Calculated properties

Crystal; Space group; Case; Functional; Remark; Result
methylated amorphous SiO2 with 2.8 Si-CH3/nm² and 1.4 OH/nm² (model of SiOCH); -; "reaction [CHO2]* + Ru(EtCp)2 → EtCp* + [CHO2]Ru(EtCp) (Ru(EtCp)2 = bis(ethylcyclopentadienyl)ruthenium) at a full inhibitor layer of HCOOH (bound by HCOOH + OH* → CHO2* + H2O; 1.4 per nm²), 1.45 nm² periodic slab, gas held at 10 Pa"; transition-state theory on HSE06-D3(BJ)//r2SCAN+rVV10; "not checked against measurements; from a constrained structure, not a true saddle; one patch of a glass that a learned potential made; the slab may have a lower form; with estimated vibrations"; "log10 of the net rate per site in s⁻¹ at 150 °C, ignoring competing reactions -35.8; log10 of the net rate per site in s⁻¹ at 250 °C, ignoring competing reactions -29.2; log10 of the net rate per site in s⁻¹ at 350 °C, ignoring competing reactions -24.6"
bare amorphous InGaZnO4 substrate; -; "C atom (in C4H10Al; bonded to 2 H, C and Al; C-C 1.54 Å, C-Al 1.99 Å) of reacted AlEt3 (split into C4H10Al (on O) and C2H5 (on Ga)), surface concentration Γ = 0.86 nm⁻²"; r2SCAN on r2SCAN+rVV10 geometries; "one small patch, and a learned potential made the glass; other products may be lower"; "ground-state Bader charge of C -0.56 e; C Bader charge (core-hole state, incl. hole charge) -1.28 e; increase in the adsorbate's Bader electron population with the core hole (an overestimate of the charge transfer) 0.13"
surface reaction WO2Cl2(ads) + Zn(ads) → WO2Cl(ads) + ZnCl(ads) on W(110); -; -; harmonic transition-state theory on r2SCAN+rVV10//rev-vdW-DF2; "the same calculation in rev-vdW-DF2 missed its lab check on barriers; a pose with a barely broken bond is lower; only an estimate, as no saddle converged"; "log10 k_fwd (s⁻¹ per site, unit coverages) at 200 °C 9.4; log10 k_fwd (s⁻¹ per site, unit coverages) at 300 °C 9.9; log10 k_fwd (s⁻¹ per site, unit coverages) at 400 °C 10.3"
Ir (iridium); Fm-3m; suspended (111)-oriented film, 1.33 nm in thickness,, thickness 6 ML, temperature 300 K, current direction [1-21]; RPBE on rescaled r2SCAN geometries; not checked against measurements; "ballistic conductance per unit width 29.9 G₀/nm; area-normalized ballistic conductance 1.72 ×10¹⁵ S/m²; (G_bal/A)/(G_bal/A)_bulk 0.870; σ/σ_bulk in the constant relaxation time approximation with τ = τ_bulk 0.683"